Calculated properties

We ran ωB97X-D3(BJ) on the transition state of the gas-phase protolysis SiHI2NH2 + NH3 → SiI2(NH2)2 + H2 (singlet path) and found that its H-H distance (forming bond) is 1.08 Å and its H-H Mayer bond order (forming bond) is 0.43. When the band of the symmetric C-H stretch of CH2 bonded to two C (one mode per cell) at the reacting site after the step O-H* + Si(nPr)Cl3 → O-Si(nPr)Cl2* + HCl on hydroxylated α-Al2O3(0001), with 15.3 bridging OH per nm² (1.4 nm² cell) is calculated with DFT-PBEsol (remark: the product may have lower forms), the mean length of the stretching bonds is 1.105 Å.